| formula | system | method | distance from the In atom to its nearest neighbour, S (charge +1) [Å] | displacement of the In atom from the lattice site (charge +1) [Å] |
|---|---|---|---|---|
| hawleyite (CdS) | In substituting for Cd | HSE06 | 2.50 | 0.00 |